Formula, Symmetry, System, Functional, Remark, Result
CH3C(CH3)NCHCH2 adsorbed on Al-terminated Ni2Al3(10-11), -, -, detailed balance with unit sticking on RPBE//rev-vdW-DF2, the same calculation in rev-vdW-DF2 missed its lab check on binding energies, log10 of the desorption rate constant in s⁻¹ (200 °C) 3.3; log10 of the desorption rate constant in s⁻¹ (300 °C) 6.2; log10 of the desorption rate constant in s⁻¹ (400 °C) 8.3
surface reaction CH2CHCH(ads) + O(ads) → CH2CCH(ads) + OH(ads) on Rh(100), -, -, harmonic transition-state theory on r²SCAN+rVV10//rev-vdW-DF2, the same calculation in rev-vdW-DF2 missed its lab check on barriers, "log10 of the forward rate constant in s⁻¹ (200 °C, per site at unit coverages) -0.5; log10 of the forward rate constant in s⁻¹ (300 °C, per site at unit coverages) 1.8; log10 of the forward rate constant in s⁻¹ (400 °C, per site at unit coverages) 3.4; log10 of the backward rate constant in s⁻¹ (300 °C, per site at unit coverages) -0.9"
HfZrO4, Pc, "W–La defect pair (WHf–LaZr), polar orthorhombic phase, Hf and Zr in alternate (001) planes, charge 0, spin 1/2, about C1 symmetry, nucleus: Zr with 7 O at 2.03 to 2.26 Å, 3.46 Å from the atom with the most spin", PBEsol on HSE06 geometries, -, net spin on the atom (in its Voronoi cell) 0.007 electrons
monoclinic HfO2, -, "W interstitial (W(i)), total magnetization (μB): 0 for q = 0, 1 for q = -1", HSE, the spin is unsure; a lower electronic state was found; such energies were too low in their lab check, vertical photoionization energy (electron release from charge -1) 1.69 eV
SiO2 on the polar faces of GaN, -, O atom (bonded to 3 Ga at 1.96 to 2.03 Å; 0.1 Å from the defect's centre; 1.3 Å into the GaN from the interface at the Ga face (0001) of GaN) at an N vacancy (charge +1; 1.3 Å into the GaN from the interface at the Ga face (0001) of GaN) in a stack, HSE, one small model of the interface; atoms move off their sites, intrinsic-atomic-orbital (IAO) charge of O (ground state) -0.72 e
"fluorinated anatase TiO2(101), with 5.2 terminal F and 5.2 bridging F per nm², after adsorbing 6.9 HF per nm²", -, in-plane supercell area: 1.16 nm2, r²SCAN+rVV10, "a rebuilt layer, which a real surface needn't reach; from a provisional projection", mean F-Ti ICOHP (added F bonded to 1 Ti) -5.85 eV; mean F-Ti bond order ICOBI (added F bonded to 1 Ti) 0.87
"WF6* → WF5* + F* on Cl-precovered, Si-terminated tetragonal WSi2(112) (6.4 Cl/nm²)", -, periodic surface cell of 1.24 square nanometres, harmonic transition-state theory on rev-vdW-DF2, "this method missed its lab check on clean surfaces' barriers; the surface itself rearranges; the layer has a lower arrangement that the search missed; may include a further rebuilding of the surface; may be too fast, as any rise to the separated fragments isn't counted", log10 of the forward rate constant in s⁻¹ (200 °C) 5.9; log10 of the forward rate constant in s⁻¹ (300 °C) 7.0; log10 of the forward rate constant in s⁻¹ (400 °C) 7.8
the reaction CH3OH* → CH3O* + H* on Mo(321) precovered with 1.2 C6H6 per nm², -, 1.67 nm² cell, harmonic transition-state theory on optB88-vdW//rev-vdW-DF2, the same calculation in rev-vdW-DF2 missed its lab check on clean surfaces' barriers; any barrier to entering the layer is left out, "log10 of the reaction probability per collision from the gas (300 °C, if the layer doesn't block it) 0.0"
parallel bilayer of GaSe-type AlSe on PtSe2 sliding from AbC AbbA to AbC BccB stacking, -, "stacking written from the bottom layer up, anion sites capitalized, lattice mismatch fully accommodated by strain", rev-vdW-DF2, not checked against measurements; sensitive to the choice of valence shells, interlayer binding energy (in AbC AbbA stacking) 17.57 meV/Å²; sliding barrier (out of AbC AbbA stacking) 18.46 meV per unit cell; sliding barrier per area (out of AbC AbbA stacking) 1.529 meV/Å²; sliding barrier (out of AbC BccB stacking) 13.55 meV per unit cell; peak interlayer shear stress (out of AbC AbbA stacking) 363 MPa
clean InP(110), -, "reaction AlMe3 → AlMe2* + Me* (dissociative adsorption), 1.47 nm² simulation cell", ωB97M-V//r²SCAN+rVV10, not checked against measurements, "adsorption energy before reaction (negative if bound) -1.39 eV; reaction energy (from the separated reactants to the product) -1.40 eV; reaction energy (from the separated reactants to the product, at the best site found) -1.36 eV"
a-GaZnO (Ga:Zn = 5:1), -, "O atom (bonded to 3 Ga and 1 Zn; 3.74 Å from the defect) at interstitial H (charge -1; as H on metal; nearest metals Zn at 1.7 Å, Ga at 1.7 Å, Zn at 2.5 Å, Ga at 2.9 Å and Ga at 3.1 Å)", r²SCAN, such values missed their lab check; a learned potential made the glass; usually not the lowest form at this charge, quadrupole coupling C_Q of ¹⁷O 3.57 MHz; field-gradient asymmetry η 0.13
8-formula-unit perovskite SrZrO3 cell containing 1 Sc and 1 Nb in place of Zr atoms, -, "lowest-energy ordering found, stress-free, P-1 symmetry, pseudocubic a ≤ b ≤ c, single-domain clamped crystal at 0 K", GGA-PBEsol, the same calculation in r2SCAN+rVV10 missed its lab check; its force constants are noisier than usual, lowest principal static permittivity 39.6; middle principal static permittivity 43.1; highest principal static permittivity 47.9
amorphous In-Ga oxide (In:Ga = 2:1), -, "Ga atom (neighbours O at 1.80, 1.88 and 1.90 Å; H at 1.73 Å; nearest metal In at 3.21 Å; 1.73 Å from the defect) at an O vacancy holding one H (charge +1; as H on metal; the missing O was bonded to 2 In and 1 Ga; nearest metals Ga at 1.9 Å, In at 2.1 Å, In at 2.2 Å, In at 3.4 Å and In at 3.6 Å)", LAK ΔSCF on r²SCAN geometries, "not checked against measurements; a learned potential made the glass; without the cell's charged background, about 0.2 eV higher per unit of positive charge", core-level Ga 2p binding-energy shift (relative to its element's mean in the defect-free film) 0.48 eV
aqueous reaction of water with the GaAs model cluster Ga(OH)2(H2O)-AsH2 that breaks the Ga–As bond, -, "neat H₂O, hydrolytic route, 3 added explicit H₂O", LC-ωPBE-D3(BJ)/SMD//B3LYP-D4, "this method missed its lab check; the change with temperature is unreliable; the metal has fewer neighbors than in many solids, so may react far more easily than its film; the metal may hold too few waters; ωB97M-V's barriers on metals are below measured ones", "log10 of the Eyring rate per bond in s⁻¹ (80 °C, in pure water) 2.3; log10 of the Eyring rate per bond in s⁻¹ (160 °C, in pure water) 2.5"
a-InZnO (In:Zn = 1:1), -, "O atom (of a hydroxyl; neighbours Zn at 2.03 Å (which has 4 O), In at 2.22 Å (6 O), In at 2.41 Å (5 O); H at 0.980 Å; 0.98 Å from the defect) at interstitial H (charge +1; as a hydroxyl; nearest metals In at 2.4 Å, Zn at 2.4 Å, In at 2.7 Å, Zn at 2.7 Å and In at 2.7 Å), spectrum broadened by 1 eV, photon energies calibrated using the experimental ZnO peak", r²SCAN with a full core hole, such values missed their lab check; a learned potential made the glass, onset of the O K-edge absorption (where the cross-section reaches 0.25 Mb) 533.26 eV; centroid of the O K-edge absorption (over 528 to 548 eV) 539.25 eV; peak energy of the O K-edge absorption (1st of 2 peaks) 535.5 eV; peak energy of the O K-edge absorption (2nd of 2 peaks) 539.7 eV
Al, Fm-3m, "pair of substitutional cobalt (replacing aluminum) and interstitial nitrogen atoms, supercell, N_sites = 108", PBEsol on rescaled r²SCAN geometries, "not checked against measurements; may not be converged with the k-mesh; only an order of magnitude, with no vibrational entropy", "log10 of the equilibrium pairing constant (the pairs' concentration over the product of the lone atoms', all per host atom, in dilute solution at 100 °C) 1.4; log10 of the equilibrium pairing constant (the pairs' concentration over the product of the lone atoms', all per host atom, in dilute solution at 400 °C) 1.3"